Computed values

According to B3LYP-D4/C-PCM, the first intermediate in the aqueous cleavage of the Si-N bond of SiF3-N(SiH3)2 (a cluster model of silicon nitride) by acid hydrolysis with H3O⁺ (6 further explicit waters, etchant at 1 mol/L, associative path; at this point: adduct) has a Si-N distance (bond to the leaving group) of 1.726 Å, a Si-O distance (new bond) of 1.724 Å and an angle between the new bond and the bond to the leaving group of 123 degrees. According to r²SCAN+rVV10, the band of the bend of OH bonded to two Hf (the 4th highest in wavenumber of 6 such; one mode per cell) at the reacting site after the step O-H* + TaCl5 → O-TaCl4* + HCl on hydroxylated (-111) surface of monoclinic HfO2 with 2.3 terminal OH/nm² and 2.3 bridging OH/nm² (1.3 nm² cell) (remark: not checked against measurements; the product may have lower forms) has an infrared intensity (per cell, field normal to the surface) of 1.8 km/mol. According to optB86b-vdW on r²SCAN geometries, a substitutional Sb dopant in Hf (P63/mmc) (remark: not checked against measurements) has a solution energy (against bulk Sb) of -0.87 eV. According to r²SCAN+rVV10, polar orthorhombic (Pca21) HfO2 with S on 6.25% of the anion sites (stress-free, Hf32O60S4 cell) (remark: not checked against measurements) has a mean optical permittivity of 5.15. According to r²SCAN+rVV10 on rescaled rev-vdW-DF2 geometries, subsurface interstitial Si under the Al-terminated γ-TiAl(110) surface (indices of the four-atom cell, 1.5 Si atoms/nm², most stable site up to 2.15 Å deep) (remark: the same calculation in rev-vdW-DF2 missed its lab check on pure metals; the slab may have a lower magnetic state; a whole plane shifted sideways, so it may depend on the slab's size; metastable, as a structure with a displaced host atom lies over 1 eV lower; reference state: metastable, as a structure with a displaced host atom lies lower) has an energy relative to Si on the surface of 2.11 eV. At the PBEsol level, a perovskite CaTiO3 supercell of 8 formula units with 1 Ti replaced by W and 1 Ca removed (lowest arrangement found, stress-free, space group P1, pseudocubic axes a ≤ b ≤ c) (remark: not checked against measurements; the perovskite cell's tilts and polarity may come from its cation order; includes local shifts around the defects) shows a mean polar displacement of Ti along a of 0.040 Å, a mean polar displacement of Ti along b of 0.035 Å and a mean polar displacement of Ti along c of 0.065 Å. At the G0W0@ωB97X-D3(BJ)//ωB97X-D3(BJ) level, gaseous tBuF (name: tert-butyl fluoride) (remark: not checked against measurements) shows a binding energy of occupied level 9 (counted from the highest, with levels of like energy grouped) of 22.9 eV, a binding energy of occupied level 10 (counted from the highest, with levels of like energy grouped) of 25.8 eV and a binding energy of occupied level 11 (counted from the highest, with levels of like energy grouped) of 36.6 eV. At the HSE06 + one-dimensional multiphonon theory level, Zn on Ga's site in beta-Ga2O3 (C2/m) (on the Ga site with 4 O neighbours at a mean 1.84 Å, net spin 2 μB at charge +1 and 1 μB at charge 0, in a metastable form at charge 0) (remark: the carrier changes its orbital on the way; the host also self-traps holes; from an extrapolated curve; such values missed their lab check badly, and real capture can be far faster) shows a direct multiphonon capture cross-section at 300 K (hole capture at charge 0) of 1.5e-15 cm², a direct multiphonon capture cross-section at 150 K (hole capture at charge 0) of 2e-15 cm², a direct multiphonon capture cross-section at 450 K (hole capture at charge 0) of 1.3e-15 cm², a direct multiphonon capture coefficient at 300 K (hole capture at charge 0) of 9.2e-09 cm³/s and an activation energy of the capture cross-section near 300 K (hole capture at charge 0) of -0.01 eV. At the r²SCAN-D4/SMD//B3LYP-D4 with no outer waters level, the aqueous conversion of [Cu(C3H4N2)3(H2O)2]²⁺ (square pyramidal, doublet, ligand bound by 3 ring N, protonated at ring N ×3) to [Cu(C3H4N2)3(H2O)]²⁺ (square planar, doublet, ligand bound by 3 ring N, protonated at ring N ×3) (balanced by liquid water; ligand, in any protonation state: imidazole) (remark: not checked against measurements) shows a standard Gibbs energy change at 25 °C of 12.4 kJ/mol. At the HSE06 on r²SCAN geometries level, an O atom (bonded to 2 In and 1 Ga at 1.88 to 2.14 Å) in a-In–Ga–Zn–O with cation ratio In:Ga:Zn = 2:3:1 (defect-free, quenched sample 4) (remark: such values missed their lab check; a learned potential made the glass) shows a quadrupole coupling C_Q of ¹⁷O of 6.49 MHz. According to RPBE//r²SCAN+rVV10, the reaction O-H* + O-SiH3* → (O)2SiH2* + H2 (later ligand exchange; following O-H* + SiH3(NiPr2) → O-SiH3* + HNiPr2; the grafted Si is bonded to one O of the surface) on Si(100)-(2×1):OH,H (1 OH + 1 H per dimer, all OH on one side of the row) (1.18 nm² cell) (remark: r2SCAN+rVV10 missed its lab check on barriers; may be largely strain) has an activation barrier of 1.74 eV and a reverse barrier (from the adsorbed products) of 2.24 eV. At the HSE06 on r²SCAN+rVV10 geometries level, HfS2 (P-3m1) with 11.1% V substitution for Hf (1.7×10²¹ cm⁻³) (bulk layered crystal, periodic array of neutral dopants, at the undoped r2SCAN+rVV10 lattice, no spin-orbit coupling) (remark: not checked against measurements) shows a mean energy of the majority-spin V d level in the valence band (above the valence band edge) of -0.63 eV, a bottom of the majority-spin V d level in the valence band (above the valence band edge) of -0.72 eV, a top of the majority-spin V d level in the valence band (above the valence band edge) of -0.60 eV, a filling of the majority-spin V d level in the valence band of 100 % and a share on V of the majority-spin V d level in the valence band of 35 %.